The (101̄0) face of ScPt₃Al₂ (space group P6₃/mmc, hexagonal) (7.4 Å thick) was studied in DFT (LDA), where its DOS within ~0.2 eV of E_F equals 0.689 states/eV per atom.

The (101̄0) face of Cu₄Al (space group P3̄m1, trigonal) (9.1 Å thick) was studied in DFT (LDA), where its DOS within ~0.2 eV of E_F equals 0.309 states/eV per atom.

Within DFT-r2SCAN, the (110) surface of AuCu4 (space group I4/mmm) (5.8 Å film) is found to have a DOS within ~0.2 eV of E_F of 0.322 states/eV per atom.

The (101̄0) face of LaRu₂NiGa₄ (space group R3̄m, rhombohedral) (4.8 Å thick) was studied in DFT-r2SCAN, where its DOS within ~0.2 eV of E_F equals 0.729 states/eV per atom.